At the HISS+SOC level, Y2RhAgAl4 [Amm2] shows a theoretical bandgap of 0.00 eV. According to B3PW91, Ba4SSe3 [Cmmm, no. 65] has a theoretical bandgap of 3.30 eV. At the HSE06 level, gold tin arsenide (AuSnAs) [C2, no. 5] shows a theoretical bandgap of 0.26 eV. According to DD-r²SCANH, Ga7NP6 [I-4m2, no. 119] has a theoretical bandgap of 1.74 eV.